Calculated properties

Q: What does DFT (r2SCAN) give for intermetallic Ir3Au in R-3m?
A: The V/N is 15.0 Å³/atom.

Q: What does r2SCAN+D3(BJ) give for HfTiSe2Te2 in Pm?
A: The V/N is 26.3 Å³/atom.